Formula  Symmetry  Case  Functional  Remark  Result
monoclinic (P21/c) Hf0.5Zr0.5O2 with La on 12.5% of the cation sites and compensating vacancies on 3.12% of the O sites  -  clamped to the polar phase's (001) plane at +2% biaxial strain, in its own lowest orientation, one quasi-random Hf14Zr14La4O62 cell  r2SCAN+rVV10  -  density 7.642 g/cm³; effective polar phonon frequency 318 cm-1
wurtzite AlN alloyed with Be and Zr at 16.7% and 16.7% of the cation sites, respectively  -  stress-free, one quasi-random Al32Be8Zr8N48 cell  r2SCAN+rVV10  -  density 3.780 g/cm³; effective polar phonon frequency (perpendicular to c) 563 cm-1; effective polar phonon frequency (along c) 450 cm-1
polar orthorhombic (Pca21) Hf0.5Zr0.5O2 with Mg on 3.12% of the cation sites and compensating vacancies on 1.56% of the O sites  -  (001) film at +2% biaxial strain, one quasi-random Zr16Hf15MgO63 cell  r2SCAN+rVV10  -  density 7.782 g/cm³; effective polar phonon frequency 285 cm-1
solid Zn2(C6H12NS2)4 (C6H12NS2 has SMILES CCN(C(=S)[S-])C(C)C)  -  molecular crystal, space group P21/c, 2 formula units per primitive cell  rev-vdW-DF2  -  density 1.495 g/cm³; lattice constant along the unique axis 14.849 Å; lowest optical phonon wavenumber at Γ 28 cm-1
wurtzite AlN alloyed with In and Lu at 4.17% and 4.17% of the cation sites, respectively  -  stress-free, one quasi-random Al44In2Lu2N48 cell  r2SCAN+rVV10  -  density 3.917 g/cm³; effective polar phonon frequency (perpendicular to c) 653 cm-1; effective polar phonon frequency (along c) 593 cm-1
12.5 cat.% W-doped tetragonal HfO2 (P42/nmc) with compensating vacancies on 6.25% of cation sites  -  stress-free, one quasi-random Hf26W4O64 cell  r2SCAN+rVV10  the tetragonal cell is distorted, and is tetragonal only on average  density 10.038 g/cm³; effective polar phonon frequency 270 cm-1
HfN (hafnium mononitride)  #225  randomly placed Cl atoms on N sites, 12.0 per 100 lattice sites, or 24% of the N sites  DFT-PBEsol  the lattice partly rebuilt itself on relaxing; a cell changed shape, which a film might not allow; not fully relaxed  density 12.8 g/cm³; volume change from the perfect crystal with as many sites (uncertain by 0.5 points or more) 13.6 %
polar orthorhombic (Pca21) Hf0.5Zr0.5O2 with In on 12.5% of the cation sites and Nb on 12.5% of the cation sites  -  stress-free, one quasi-random Hf12Zr12In4Nb4O64 cell  r2SCAN+rVV10  -  density 7.905 g/cm³; effective polar phonon frequency 300 cm-1
wurtzite AlN alloyed with Zn and Hf at 8.33% and 8.33% of the cation sites, respectively  -  (0001) film at -3% biaxial strain, one quasi-random Al40Zn4Hf4N48 cell  r2SCAN+rVV10  -  density 4.534 g/cm³; effective polar phonon frequency (perpendicular to c) 672 cm-1; effective polar phonon frequency (along c) 579 cm-1
wurtzite Al0.67Sc0.33N with Mg on 12.5% of the cation sites and compensating vacancies on 4.17% of the N sites  -  stress-free, one quasi-random Al26Sc16Mg6N46 cell  r2SCAN+rVV10  -  density 3.251 g/cm³; effective polar phonon frequency (perpendicular to c) 573 cm-1; effective polar phonon frequency (along c) 435 cm-1
WC in the amorphous state  -  melt-quenched  DFT-PBEsol  some light atoms bonded to each other; a learned potential made the glass  density 14.4 g/cm³; volume change from the P-6m2 crystal with as many atoms (uncertain by 0.5 points or more) 9.6 %
wurtzite ZnO with La on 4.17% of the cation sites and compensating vacancies on 2.08% of the cation sites  -  stress-free, one quasi-random Zn45La2O48 cell  r2SCAN+rVV10  -  density 5.811 g/cm³; effective polar phonon frequency (perpendicular to c) 329 cm-1; effective polar phonon frequency (along c) 345 cm-1
P42/nmc tetragonal ZrO2:N (3.12% of anion sites) with charge-compensating V_O (1.56% of O sites)  -  clamped to the polar phase's (001) plane at +2% biaxial strain, in its own lowest orientation, Zr32O61N2 cell  r2SCAN+rVV10  the tetragonal cell is distorted, and is tetragonal only on average  density 5.769 g/cm³; effective polar phonon frequency 352 cm-1
polar orthorhombic (Pca21) Hf0.5Zr0.5O2 with Ba on 6.25% of the cation sites and compensating vacancies on 3.12% of the O sites  -  (111) film at +2% biaxial strain, one quasi-random Hf15Zr15Ba2O62 cell  r2SCAN+rVV10  the polar phase is strongly distorted  density 7.958 g/cm³; effective polar phonon frequency 256 cm-1
Al3Zr  Pm-3m  randomly placed Zr atoms on Al sites, 5.8 per 100 lattice sites, or 8% of the Al sites  DFT-PBEsol  -  density 4.44 g/cm³; volume change from the perfect crystal with as many sites (uncertain by 0.5 points or more) 3.4 %
monoclinic (P21/c) ZrO2 with Ge on 6.25% of the cation sites  -  clamped to the polar phase's (001) plane at -3% biaxial strain, in its own lowest orientation, one quasi-random Zr30Ge2O64 cell  r2SCAN+rVV10  -  density 6.000 g/cm³; effective polar phonon frequency 365 cm-1
tetragonal (P42/nmc) ZrO2 with Zn on 3.12% of the cation sites and compensating vacancies on 1.56% of the O sites  -  clamped to the polar phase's (111) plane at +2% biaxial strain, in its own lowest orientation, one quasi-random Zr31ZnO63 cell  r2SCAN+rVV10  the tetragonal cell is distorted, and is tetragonal only on average  density 5.920 g/cm³; effective polar phonon frequency 243 cm-1
monoclinic (P21/c) ZrO2 with Be on 3.12% of the cation sites and compensating vacancies on 1.56% of the O sites  -  clamped to the polar phase's (001) plane at +2% biaxial strain, in its own lowest orientation, one quasi-random Zr31BeO63 cell  r2SCAN+rVV10  -  density 5.661 g/cm³; effective polar phonon frequency 349 cm-1
B4-type AlN with 8.33% of its cation sites occupied by B, columnar dopant ordering along the c axis  -  stress-free, Al44B4N48 cell  r2SCAN+rVV10  -  density 3.309 g/cm³; effective polar phonon frequency (perpendicular to c) 678 cm-1; effective polar phonon frequency (along c) 630 cm-1
wurtzite AlN doped with 25% Sc on the cation sites  -  (0001) film at +3% biaxial strain, one quasi-random Al36Sc12N48 cell  r2SCAN+rVV10  -  density 3.288 g/cm³; effective polar phonon frequency (perpendicular to c) 592 cm-1; effective polar phonon frequency (along c) 462 cm-1
polar orthorhombic (Pca21) HfO2 with Gd on 6.25% of the cation sites and F on 3.12% of the anion sites  -  stress-free, one quasi-random Hf30Gd2O62F2 cell  r2SCAN+rVV10  -  density 10.333 g/cm³; effective polar phonon frequency 305 cm-1
solid Sr(C14H23)2(thf) (C14H23 has SMILES CC(C)c1cc(C(C)C)c(C(C)C)[cH-]1)  -  molecular crystal, space group C2/c, 2 formula units per primitive cell  rev-vdW-DF2  -  density 1.202 g/cm³; lattice constant along the unique axis 12.398 Å
monoclinic (P21/c) Hf0.5Zr0.5O2 with Ce on 6.25% of the cation sites  -  stress-free, one quasi-random Hf15Zr15Ce2O64 cell  r2SCAN+rVV10  -  density 7.897 g/cm³; effective polar phonon frequency 339 cm-1
wurtzite AlN with substitutional Zn (4.17% of cations) and substitutional O (4.17% of anions)  -  stress-free, one quasi-random Al46Zn2N46O2 cell  r2SCAN+rVV10  -  density 3.399 g/cm³; effective polar phonon frequency (perpendicular to c) 662 cm-1; effective polar phonon frequency (along c) 611 cm-1
amorphous phase of Mo36Si18N46  -  without spin  PBEsol on rescaled r2SCAN cells  not checked against measurements; a learned potential made the glass  density 6.67 g/cm³
beryllium-doped tetragonal ZrO2 (space group P42/nmc) with Be on 9.38% of its cation sites and compensating vacancies on 4.69% of its O sites  -  stress-free, one quasi-random Zr29Be3O61 cell  r2SCAN+rVV10  the tetragonal cell is distorted, and is tetragonal only on average  density 5.679 g/cm³; effective polar phonon frequency 292 cm-1
monoclinic (P21/c) ZrO2 with Sc on 3.12% of the cation sites and F on 1.56% of the anion sites  -  stress-free, one quasi-random Zr31ScO63F cell  r2SCAN+rVV10  -  density 5.774 g/cm³; effective polar phonon frequency 350 cm-1
Ti (titanium)  #194  randomly placed P atoms on Ti sites, 6.2 per 100 lattice sites  DFT-PBEsol  many defects may have changed form on relaxing; a cell changed shape, which a film might not allow  density 4.79 g/cm³; volume change from the perfect crystal with as many sites (uncertain by 0.5 points or more) -2.9 %
wurtzite Al0.67Sc0.33N with Ca on 2.08% of the cation sites and Si on 2.08% of the cation sites  -  stress-free, one quasi-random Al30Sc16SiCaN48 cell  r2SCAN+rVV10  -  density 3.385 g/cm³; effective polar phonon frequency (perpendicular to c) 606 cm-1; effective polar phonon frequency (along c) 490 cm-1
Nb-doped monoclinic Hf0.5Zr0.5O2 (P21/c) with 12.5% of cation sites doped and charge-compensating cation vacancies on 3.12% of cation sites  -  stress-free, one quasi-random Zr14Hf13Nb4O64 cell  r2SCAN+rVV10  -  density 7.559 g/cm³; effective polar phonon frequency 344 cm-1
O-deficient, Sc-doped monoclinic Hf0.5Zr0.5O2 (P21/c), 18.8% of cation sites holding Sc and 4.69% of O sites empty for charge neutrality  -  stress-free, one quasi-random Hf13Zr13Sc6O61 cell  r2SCAN+rVV10  -  density 7.158 g/cm³; effective polar phonon frequency 348 cm-1
tetragonal (P42/nmc) HfO2 doped with 12.5 at.% Ti (cation basis)  -  clamped to the polar phase's (001) plane at -2% biaxial strain, in its own lowest orientation, one quasi-random Hf28Ti4O64 cell  r2SCAN+rVV10  the tetragonal cell is distorted, and is tetragonal only on average  density 9.841 g/cm³; effective polar phonon frequency 250 cm-1